{"formula": "Mo5 Ru1", "sg": "No. 164", "case": "(101̄0)-oriented surface", "xc": "r2SCAN+rVV10", "surface energy [J/m2]": 3.2}
{"formula": "Mg6Sn2Sb", "sg": "P-3m1", "case": "(11-22) surface", "xc": "r²SCAN", "surface energy [J/m2]": 0.5}
{"formula": "thorium sesquicarbide (Th₂C₃)", "sg": "No. 220", "case": "(211)-oriented surface", "xc": "r²SCAN", "surface energy [J/m2]": 1.5}
{"formula": "spinel magnesium scandium sulfide", "case": "(100)-oriented surface", "xc": "r2SCAN+rVV10", "surface energy [J/m2]": 0.8}
{"formula": "N3 Sc1 Ti3", "sg": "No. 8", "case": "(311̄)-oriented surface", "xc": "r²SCAN", "surface energy [J/m2]": 1.6}
{"formula": "Co2 Fe6 Mn1", "sg": "No. 12", "case": "(010)-oriented surface", "xc": "r²SCAN", "surface energy [J/m2]": 2.4}
{"formula": "ordered Bi₂Se₂.₅S₀.₅", "sg": "No. 11", "case": "(201)-oriented surface", "xc": "r2SCAN+rVV10", "surface energy [J/m2]": 0.3}
{"formula": "O1 Sn1 Ti3", "sg": "No. 63", "case": "(131)-oriented surface", "xc": "r²SCAN", "surface energy [J/m2]": 1.4}
{"formula": "Ca1 O9 Sr6 Y2", "sg": "No. 162", "case": "(0001)-oriented surface", "xc": "r2SCAN+rVV10", "surface energy [J/m2]": 0.8}
{"formula": "Ge2 N6 Ti1 Zn3", "sg": "No. 33", "case": "(010)-oriented surface", "xc": "r²SCAN", "surface energy [J/m2]": 1.8}
{"formula": "tungsten trioxide (WO₃)", "sg": "No. 13", "case": "(011)-oriented surface", "xc": "r²SCAN", "surface energy [J/m2]": 0.5}
{"formula": "Ac1 H1 O1", "sg": "No. 216", "case": "(110)-oriented surface", "xc": "r²SCAN", "surface energy [J/m2]": 0.8}